Crystal & Symmetry & System & Theory & Remark & Result \\
\hline
L12 Al3Sc(111) / 3 atomic planes of Ta-terminated rock-salt TaN(111) / L12 Al3Sc(111) junction & - & stack listed bottom to top, 4:13:4 surface unit cells, maximum strain 2.1%, twist between close-packed rows of successive crystals 14° then 14°, leads aligned & PBEsol & the same calculation in r2SCAN missed its lab check; an idealized interface & work of adhesion between TaN and upper Al₃Sc 3.65 J/m^2 \\
B2 ScIr & - & cell and coordinates from the r²SCAN meta-GGA & r2SCAN with spin–orbit coupling & - & areal ballistic conductance for transport normal to the (001) plane 0.180 ×10¹⁵ S/m²; areal ballistic conductance for transport normal to the (110) plane 0.196 ×10¹⁵ S/m²; areal ballistic conductance for transport normal to the (111) plane 0.199 ×10¹⁵ S/m² \\
one Pt atom on free-standing monolayer 1H-MoSe2 with a vacancy of one Mo and three of its Se neighbours (cut from the upper face) & - & where it lands from above, in a periodic sheet of 77 atoms & r2SCAN+rVV10 & - & highest occupied level relative to vacuum on the atom side -5.36 eV; energy of the lowest unoccupied state referenced to the atom-side vacuum level -4.91 eV \\
IrAl & No. 221 & suspended (110)-oriented film, 1.48 nm in thickness,, 7 monolayers, 300 K, transport along [001] & RPBE on rescaled r2SCAN geometries & not checked against measurements & Sharvin conductance per unit width 11.3 G₀/nm; area-normalized ballistic conductance 0.583 ×10¹⁵ S/m²; ballistic conductance per unit area relative to bulk 1.69; bulk-normalized conductivity (CRTA, same τ as bulk) 1.46 \\
gaseous GeCl4(py) & - & name: tetrachloro(pyridine)germanium & PBE0-D3(BJ)//ωB97X-D3(BJ) & not checked against measurements & IE_v 9.78 eV; electron affinity (vertical) 0.77 eV; electron affinity (adiabatic, anion in loosely held pieces) 2.14 eV; vertical detachment energy of the anion (weakly bound fragments) 3.87 eV \\
S-exchanged, initially bare w-ZnO(101̄0) (8.9 O nm⁻² replaced) & - & 1.34 nm² surface cell & r2SCAN+rVV10 & a rebuilt layer, which a real surface needn't reach & shift of the vacuum level from the unmodified surface, relative to the potential deep in the slab 0.73 eV \\
interstitial H in amorphous In-Ga-Zn oxide (In:Ga:Zn = 5:1:6) & - & mean over 7 sites with 1 In + 2 Zn around the hydroxyl's O & HSE06 & a learned potential made the glass; not checked against measurements & lowest single-hop barrier, charge +1, proton hopping to another O 0.78 eV \\
fcc Cu & - & Cu vacancy (V_Cu) diffusion, path: a nearest-neighbour hop & RPBE & the same calculation in PBEsol missed its lab check & migration volume ΔVm = ∂Em/∂P 1.9 Å3; dE_m/dε for in-plane biaxial strain, (111) plane (ε > 0 in tension, min. over orientations) -22 meV/%; highest slope of migration energy vs. tensile biaxial strain in the (111) plane among hop orientations -16 meV/%; minimum strain derivative of the migration barrier over orientations, uniaxial stress along [100] (tensile strain positive) -51 meV/%; (∂Em/∂ε)_max over orientations, uniaxial stress along [100], tension positive 22 meV/% \\